DFT results

We ran PBE+D3 on a (110) thin film of zinc selenide (ZnSe) (around 10 angstroms thick, outermost selenium swapped out for oxygen) and found that its conduction band minimum below the vacuum level is 4.45 eV.
We ran PW91 on an ultrathin sheet of Hf₄S₄Te₃Se (remark: doubtful: it includes the strain energy of another functional's geometry) and found that its mixing energy relative to isostructural HfSSe and HfSTe sheets is 2.183 meV atom⁻¹.
When a B_C center (site 1 of 3) in W₃Nb₃C₅ (space group No. 8) (B doping level: 6.67%) is calculated with DFT-PBE, the a-axis lattice constant is 5.413 Å, the b-axis lattice constant is 9.456 Å, the length of lattice vector c is 5.391 Å, the average distance from the impurity site to the 6 nearest atoms is 2.212 Å and the change in cell volume per atom is 0.412 %.
When an ultrathin sheet of tantalum disulfide (TaS₂) (space group No. 166) (3-layer slab) is calculated with LDA+SOC, the electronic density of states near the Fermi level (within about 0.2 eV) is 0.511 states/eV per atom.